Calculated properties

PET-MAD-S 1.6 (machine-learned potential) run on KNbO3 (space group P4mm), -4.5% uniaxial strain along [001], other dimensions held finished: lowest zone-centre optic mode frequency (negative when imaginary) = -182.1 cm^-1
r2SCAN0 run on As2 Ga1 In1 (space group P3m1, trigonal) finished: calculated E_gap = 1.2 eV [measured: Ga0.5In0.5As (alloy): band gap = 0.8 eV (polycrystal, 100 K, direct, n = 5e16 to 2.5e18 cm-3, photoconductivity)]
HSE run on Cd1 S1 Te3 Zn3 (space group R3m, rhombohedral) finished: calculated E_gap = 1.7 eV
HSE run on niobium gallium carbide MAX phase (space group P63/mmc, hexagonal), -0.75% biaxial strain in the (0001) plane finished: atomic volume = 14 Å3/atom
SOGGA run on rock-salt scandium monosulphide (remark: without LO-TO splitting) finished: ω_max(Γ) = 334 cm^-1
r2SCAN+rVV10+SOC run on Al1 As3 In4 Sb2 (space group R3m, rhombohedral), -0.75% biaxial strain in the (0001) plane finished: DOS within ~0.2 eV of E_F = 0.017 states/eV per atom
r²SCAN run on Al2 Ga1 N4 Sc1 (space group P4mm, tetragonal), at 4 GPa finished: volume strain ε_V = -1.617 %
LAK run on Mo1 Rh2 Ru4 W1 (space group Amm2, orthorhombic) (remark: doubtful: it includes the strain energy of another functional's geometry) finished: E_f = -0.1 eV per atom
WC run on Al1 Ga1 Mg1 S1 Se1 Te2 (space group P1, triclinic) (remark: doubtful: it includes the strain energy of another functional's geometry) finished: energy relative to the composition-weighted average of MgGaAlSe2Te2 and MgGaAlS2Te2 in their P1 forms = 0.590 meV per atom
GGA-PBEsol run on Al3 Co2 Ni1 (space group C2/m, monoclinic), -3% biaxial strain in the (001) plane (remark: without LO-TO splitting) finished: ω_max(Γ) = 442 cm^-1
r2SCAN+SOC run on Ba2IrZnN (space group P4/mmm) finished: E_f = -0.5 eV per atom
BEEF-vdW run on Ge2 Mg4 Pt1 Zn1 (space group P-6m2, hexagonal) finished: E_f = -0.2 eV per atom
GGA-PBEsol run on KRbTiF4Cl2 (space group Cm) finished: E_f = -2.8 eV per atom
PET-MAD-S 1.6 (machine-learned potential) run on MoRu7 (space group Fmm2) finished: lowest zone-centre optic mode frequency (negative when imaginary) = 98.68 cm^-1
GGA-PBEsol run on Be1 Se3 Te2 Zn4 (space group Imm2, orthorhombic) finished: compression modulus = 61 GPa
HSEsol run on Cu1 Li1 Pt2 (space group Fm-3m, cubic) finished: compression modulus = 174 GPa